SiH3Br* dissociation to SiH2Br* + H* at the (111) surface of molybdenum by r2SCAN+rVV10//rev-vdW-DF2 (remark: not checked against measurements) -> reaction energy E_rxn, non-interacting separate adsorbates -0.79 eV